Relaxed structures from a DFT study of the ligand transfer F* + Al(C2H5)3 → C2H5* + AlF(C2H5)2, which hands C2H5 to a top Zr atom (originally bonded to 6 F) on β-ZrF4(-111)

They can include metastable forms and reference structures, such as a clean host or a free molecule. Learned potentials proposed many of the starting structures, and made any amorphous part.

A slab (C2F107H5Zr27), relaxed in r2SCAN+rVV10 with the first 40 atoms held:
141
Lattice="12.5928 0 0 -5.6259 14.2797 0 0 0 27.5" pbc="T T F"
F 6.562 5.092 6
F 6.148 13.282 6.017
F -0.37 8.184 6.238
F 1.135 10.67 6.421
F 6.27 8.835 6.526
F -0.159 4.394 6.559
F 0.443 13.901 6.705
F 3.51 0.959 6.776
F 0.489 1.557 6.794
F 4.364 11.042 6.801
F -3.847 11.376 6.829
F 8.179 2.036 6.931
F 2.119 6.652 6.933
F -2.265 6.295 7.135
F 5.268 2.695 7.272
Zr 12.093 0.12 7.498
Zr 0.02 9.569 7.461
F -1.667 10.677 7.642
F 10.385 1.208 7.726
Zr 5.885 4.556 7.659
F 4.163 5.598 7.713
Zr 5.387 9.849 7.846
Zr 4.942 0.502 7.925
Zr -1.109 5.087 8.024
F 9.955 3.728 8.215
F 3.912 8.376 8.154
F -2.123 13.208 8.306
F -4.617 13.315 8.34
F 6.993 10.913 8.529
F 7.528 3.866 8.616
F 1.436 8.527 8.563
Zr -3.421 11.593 8.655
F 5.202 13.104 8.728
Zr 8.681 2.07 8.759
F 0.542 6.084 8.799
Zr 2.582 6.747 8.757
F -1.248 8.412 8.835
F 6.688 1.378 8.873
F 6.454 6.139 8.859
F 0.396 10.797 9.154
F -0.269 3.605 9.349
F 6.27 8.59 9.334
F -3.406 9.608 9.403
F 0.061 13.406 9.449
F 8.814 0.097 9.468
F -0.182 0.937 9.488
F 4.407 10.837 9.538
F 4.044 1.558 9.575
F 5.006 3.988 9.563
F 2.639 4.788 9.678
F -1.964 6.08 9.751
F 4.331 6.812 10.074
F 8.289 7.273 10.14
F 10.351 2.164 10.174
F -1.761 11.547 10.171
F 2.156 12.142 10.181
F 1.728 2.484 10.364
Zr -2.415 7.996 10.42
Zr 4.082 12.698 10.387
F -4.272 12.048 10.619
Zr 6.245 7.137 10.722
F 7.93 2.629 10.808
Zr 3.611 3.168 10.762
F 1.873 7.259 10.811
Zr 0.139 11.92 10.829
Zr -0.318 2.321 10.954
F -0.478 7.906 11.135
F 5.965 12.794 11.121
F 6.786 5.161 11.231
F 0.811 9.954 11.439
F 5.579 2.817 11.641
F 5.663 8.985 11.605
F -0.894 4.271 11.663
F -2.53 9.372 11.839
F -0.468 13.795 11.825
F 0.319 0.502 11.893
F 3.744 14.081 11.901
F 4.023 11.332 11.992
F 9.208 4.312 12.124
F 3.5 4.623 12.145
F -2.533 6.717 12.124
F 3.445 1.72 12.199
F 3.136 8.941 12.189
F -3.08 13.618 12.309
F 5.038 6.669 12.429
F 7.464 7.382 12.411
F 10.878 1.948 12.516
Zr 7.279 3.614 12.488
Zr 1.081 8.192 12.486
F -0.999 11.436 12.526
F 1.45 12.142 12.492
Zr -5.025 12.782 12.517
F 0.89 2.846 12.63
F -3.758 11.194 13.106
F 6.306 11.156 13.117
F -0.114 6.542 13.163
Zr -1.753 5.14 13.312
Zr 4.741 9.734 13.267
F 8.168 2.004 13.411
F 2.344 6.722 13.401
Zr 4.137 0.046 13.512
F -0.708 8.911 13.554
F 5.587 13.568 13.591
F 5.537 4.222 13.659
F 7.77 5.175 13.849
Zr 9.916 0.733 13.878
F 1.61 9.682 13.935
Zr 4.062 5.71 14.034
Zr -2.095 10.4 14.001
F 5.214 1.513 14.127
F 9.123 8.753 14.119
F 6.477 8.896 14.224
F -0.119 4.363 14.328
F -4.695 13.321 14.313
F 2.907 13.497 14.278
F 10.085 3.699 14.379
F 2.782 3.955 14.415
F 4.104 8.218 14.377
F 0.279 13.386 14.368
Zr 7.791 7.229 14.501
F 3.662 10.98 14.491
Zr 1.612 11.781 14.549
F -2.108 12.647 14.477
F 2.618 1.124 14.557
F 9.797 6.364 14.623
F -0.527 1.561 14.68
Zr 1.154 2.644 14.724
F 5.886 6.439 14.838
F -0.224 10.976 14.949
F 9.682 1.105 15.703
F 3.569 5.905 15.842
F -2.573 10.382 15.822
F 7.896 7.431 16.363
F 1.91 11.967 16.396
H 1.291 1.225 16.498
C 0.899 3.407 16.742
H -0.136 3.65 16.974
H 1.559 4.228 17.015
C 1.333 2.046 17.263
H 2.361 2.027 17.624
H 0.668 1.652 18.031
